r2SCAN+rVV10 predicts that tricarbonyl(cycloheptatriene)molybdenum adsorbed on a full inhibitor layer of (dimethylamino)trimethylsilane (bound by SiMe3(NMe2) → SiC5H14N* + ½ H2; 2.0 per nm²), less one molecule per cell, on bare W(110) slab (lateral cell area: 1.48 nm²) (remark: the adsorbed molecule has taken so much charge that it has all but reacted) has a shortest adsorbate–surface C–W distance (C of the adsorbate, W of the surface) of 2.04 Å, an elevation of the precursor's Mo above the highest non-hydrogen atom of the undisturbed layer of -2.5 Å and a Q_Bader(adsorbate) of -3.29 e.